DFT results

dimer-reconstructed Si(100)-(2×1) surface with each dimer atom capped by one Cl, etch step (*Si)2(*SiCl)GeCl + Cl(g) → Ge-Cl-Si, with the radical bridging the two atoms whose bond has parted (Cl• breaking the Ge-Si dimer bond, from the Ge side; Ge in place of the reacting Si atom), 1.18 nm² supercell by RPBE//r2SCAN+rVV10 (remark: not checked against measurements; without the halogen atom's spin-orbit coupling) → adsorption energy before reaction (negative if bound) -0.16 eV
amorphous SiO₂ bearing 1.4 free OH groups per nm², ligand transfer O* + SF4 → O-SF3* + F*, which hands F to a top Si atom (originally bonded to 4 O), 1.45 nm² supercell by ωB97M-V//r2SCAN+rVV10 (remark: not checked against measurements; one patch of a glass that a learned potential made; the site is in a strained three-membered ring; the surface is metastable, as it has a lower form) → adsorption energy before reaction (negative if bound) -0.49 eV